Computed values

[r2SCAN] SnPb7S2Se4Te2 (I4/mmm) (remark: doubtful: the cell and its end members may not have kept one structure): ΔE_mix vs. P4/mmm Sn4SSe2Te and P4/mmm Pb4SSe2Te = 8.262 meV/atom